Calculated properties

hexagonal EuNiPt (P6_3/mmc)
functional: PBE
atomic volume: 20.7 Å³ per atom

monoclinic LiNbN2 (Cm)
functional: r²SCAN+rVV10
atomic volume: 10.3 Å³ per atom